{"formula": "3C-SiC", "sg": "F-43m", "case": "Fe on C's site, neutral, Fe relaxed off the site, like an interstitial beside a vacancy", "xc": "DFT-PBEsol", "remark": "from a small supercell, whose images affect the defect strongly; rough, as a distortion around the defect is nearly unstable", "on-site IFC of Fe (softest axis) [eV/Å²]": 9.7, "Fe self-force constant in the principal direction of intermediate stiffness [eV/Å²]": 25.9, "on-site IFC of Fe (stiffest axis) [eV/Å²]": 25.9}